Simulation summary

Q: What does HSE06 hybrid DFT give for rhombohedral PtMnF6 (R-3)?
A: The magnetization M is 0.00 μB per atom.

Task: estimate the LDA+SOC result for VRh (Pm-3m).
Answer: magnetization M 0.76 μB per atom

Task: estimate the optB86b-vdW result for VSnPtSe6 (Cm).
Answer: magnetization M 0.14 μB per atom

Task: estimate the PBEsol+SOC result for orthorhombic Pt4FeMnTi2 (Cmmm).
Answer: magnetization M 0.72 μB per atom

Task: estimate the MS-PBEl result for hexagonal FeVSb (P6_3/mmc) (-1.5% uniaxial strain parallel to [1-100]) (remark: doubtful).
Answer: magnetization M 0.50 μB per atom

Q: What does rMGGAC give for trigonal VMnInBr6 (P312)?
A: The magnetization M is 0.78 μB per atom.

Task: estimate the r2SCAN meta-GGA result for PdNO2F6 (Cmmm) (at 1.5 GPa).
Answer: magnetization M 0.10 μB per atom

Q: What does DFT-LDA give for rhombohedral BiOsBa2O6 (R-3) (remark: not the ground state)?
A: The magnetization M is 0.30 μB per atom.